Calculated properties

[RPBE ΔSCF on r²SCAN+rVV10 geometries] bare Mo(110), surface Mo atom (bonded to 10 Mo, and to N and Mo of the adsorbate; 0.1 Å above the adsorbate-free surface's top heavy atom; one of 2 alike) beside intact adsorbed Mo(NtBu)2(NMe2)2, coverage 0.65 per nm² (remark: its lab check passed, but had no case like this; at best metastable, as a reacted form is lower): Mo 3d5/2 binding energy (referenced to the Fermi level, calibrated to one measured line) = 227.76 eV, binding energy offset of the molybdenum 3d5/2 photoemission peak from the substrate's own peak = -0.14 eV